Computed values

CaNiSi3 [I4mm, #107]
functional: PET-OMat-S (machine-learned potential)
G_VRH: 46.75 GPa
VRH-averaged elastic modulus E: 120.4 GPa
C11: 128.5 GPa
C12: 72.65 GPa
C13: 69.33 GPa
C33: 178.3 GPa

(001) K2TlCl3 surface [Immm, #71], 6.7 Å thick film
functional: rVV10+SOC
γ_surf: 0.38 J m⁻²

delafossite PdCoO2 [R-3m], Cu substituting for Pd, 1 in 7
functional: PBEsol+DMFT
max. long-lived d moment (PM state): 0.093 Bohr magnetons
maximum instantaneous local moment of a d shell: 1.038 Bohr magnetons

PZO (PbZrO3) [Pbam, #55], silver-on-lead substitution (Ag_Pb) (8-fold site), on 1 of 8 sublattice sites
functional: DFT-r2SCAN
substitution energy E_sub: 3.23 eV

LaZnAsN [P63mc], (11-20) surface, 6.0 Å film
functional: DFT (LDA)
remark: doubtful: it includes the strain energy of another functional's geometry
γ_surf: 0.94 J m⁻²

MgSc2Ru4Al [P4/mmm], neutral Al vacancy, 32-atom cell
functional: DFT-r2SCAN
DOS within ~0.4 eV of E_F: 0.738 states/eV per atom

AgZnVO4 [I-4]
functional: DFT-HSE06
remark: doubtful
average electron effective mass: 0.85 m0

anti-CdI2-type dititanium oxide, phosphorus-on-oxygen substitution (P_O), on 1 of 9 sublattice sites
functional: r²SCAN+D3(BJ)
substitution energy E_sub: 5.16 eV

Zr2N2Se [P63/mmc], (10-11) surface, 9.2 Å film
functional: DFT-HSE06
mean distance to the closest neighbouring atom: 2.169 Å
film thickness (nucleus to nucleus): 8.391 Å
minimum nearest-neighbour distance: 1.868 Å

WRh3 [P63/mmc], Cr substituting for Rh, 1 in 18
functional: MS-B86bl
remark: doubtful: it includes the strain energy of another functional's geometry
substitution energy E_sub: 0.55 eV

(010) wurtzite-derived cadmium germanium nitride surface, 3.4 Å thick film
functional: DFT-HSE06
computed smallest valence-to-conduction band gap at the same k-point: 2.615 eV

Mg2In3MnS8 [R-3m, #166], calcium-on-magnesium substitution (Ca_Mg), on 1 of 4 sublattice sites
functional: DFT-r2SCAN
DOS within ~0.4 eV of E_F: 0.122 states/eV per atom
DOS spin polarization near E_F: 99.67 %
net magnetic moment of the simulation cell (spin only): 8 Bohr magnetons
largest single-site spin moment (m_max): 4.379 Bohr magnetons

Mg3Ge2 [P43212, #96]
functional: r²SCAN+SOC
DOS within ~0.4 eV of E_F: 0.265 states/eV per atom

ordered Zr0.5Ti0.5Sb [P21, #4]
functional: r²SCAN+SOC
DOS within ~0.2 eV of E_F: 0.471 states/eV per atom

ordered BaIn2.5Ga1.5 [P-4m2, #115]
functional: PET-OMAD-S (machine-learned potential)
volume: 26.4 Å3/atom

wolframite nickel tungstate, hafnium-on-tungsten substitution (Hf_W), on 1 of 4 sublattice sites
functional: PBEsol+U
remark: not the ground state
net magnetic moment of the simulation cell (spin only): 6 Bohr magnetons
largest single-site spin moment (m_max): 1.678 Bohr magnetons

SrPtWO6 [P312], (11-20) surface, 5.2 Å film
functional: SCAN+rVV10
remark: doubtful: it includes the strain energy of another functional's geometry
γ_surf: 1.09 J m⁻²

Y2Hf2N3 [C2/m], (010) surface, 8.4 Å film
functional: DFT-HSE06
computed band gap E_g: 0.00 eV

Cr2Ti3NbN6 [P3m1]
functional: DFT-r2SCAN
DOS within ~0.4 eV of E_F: 0.340 states/eV per atom
DOS spin polarization near E_F: -5.60 %
largest single-site spin moment (m_max): 2.478 Bohr magnetons

BaIr2In5 [Immm]
functional: DFT-HSE06
remark: doubtful: it includes the strain energy of another functional's geometry
enthalpy of formation: -0.41 eV per atom

Ga2AlN3 [P-4m2], neutral N vacancy (site 2 of 3), 48-atom cell, from the pure elements
functional: DFT-r2SCAN
energy of formation: 5.07 eV

FeCo8 [I4/mmm, #139]
functional: PET-OMat-S (machine-learned potential)
minimum optical phonon frequency ω_min at the Γ point (imaginary modes negative): 161.7 1/cm

TiWCo4 [P-6m2, #187], vanadium-on-titanium substitution, on 1 of 6 sublattice sites
functional: DFT-r2SCAN
substitution energy E_sub: 0.50 eV

Sc2Ga3AlN6 [Cmmm, #65]
functional: DFT-PBEsol
remark: without LO-TO splitting
highest phonon wavenumber at q = 0 (without LO–TO splitting): 698 1/cm

Sn2CdTe3 [Fmmm, #69]
functional: r²SCAN+SOC
DOS within ~0.4 eV of E_F: 0.192 states/eV per atom

Al2Si2O7 [P21/c, #14], neutral silicon-on-aluminum antisite defect (Si_Al), 44-atom simulation cell
functional: mTASK
net magnetic moment of the simulation cell (spin only): 0.998 Bohr magnetons
largest single-site spin moment (m_max): 0.431 Bohr magnetons

HfCrRuAl [F-43m], (110) surface, 6.6 Å film
functional: AM05
net spin moment: 0.77 μB/atom

PdTa2Te6 [C2/m, #12], neutral vacancy on the tantalum sublattice (V_Ta), vs. pure elements, 27 atoms/cell
functional: DFT-HSE06
remark: doubtful: it includes the strain energy of another functional's geometry
energy of formation: 3.69 eV

RbMnVCl6 [P312, #149]
functional: DFT-r2SCAN
DOS spin polarization near E_F: 100 %
largest single-site spin moment (m_max): 4.523 Bohr magnetons

HfTi4C5 [I4/m]
functional: DFT-HSE06
DOS within ~0.4 eV of E_F: 0.099 states/eV per atom

Ga3AlP4 [P3m1]
functional: B1WC
computed maximum gap around the Fermi energy: 2.260 eV
computed electronic gap between occupied and empty levels: 2.260 eV

RbAuTe [P63/mmc], (11-20) surface, 4.7 Å film
functional: DFT-PBEsol
γ_surf: 0.20 J m⁻²